Simulation summary

At the r²SCAN+U level, CrMnO₈P₂ [P2₁/m, monoclinic] shows an rms vibrational amplitude of manganese along a single axis at T = 298 K of 0.068 Å, an rms vibrational amplitude of chromium along a single axis at T = 298 K of 0.065 Å, an rms vibrational amplitude of phosphorus along a single axis at T = 298 K of 0.065 Å and an rms vibrational amplitude of oxygen along a single axis at T = 298 K of 0.083 Å.

According to DFT-r2SCAN, brown phase BaCuNd₂O₅ has an rms vibrational amplitude of barium along a single axis at T = 298 K of 0.087 Å, an rms vibrational amplitude of neodymium along a single axis at T = 298 K of 0.064 Å, an rms vibrational amplitude of copper along a single axis at T = 298 K of 0.066 Å and an rms vibrational amplitude of oxygen along a single axis at T = 298 K of 0.090 Å.

According to DFT-r2SCAN, mcbirneyite (copper(II) orthovanadate) has an rms vibrational amplitude of copper along a single axis at T = 298 K of 0.108 Å, an rms vibrational amplitude of vanadium along a single axis at T = 298 K of 0.087 Å and an rms vibrational amplitude of oxygen along a single axis at T = 298 K of 0.109 Å.

According to r²SCAN+rVV10, ErS₂Tl [R3̄m, rhombohedral] has an rms vibrational amplitude of thallium along a single axis at T = 298 K of 0.147 Å, an rms vibrational amplitude of erbium along a single axis at T = 298 K of 0.086 Å and an rms vibrational amplitude of sulfur along a single axis at T = 298 K of 0.092 Å.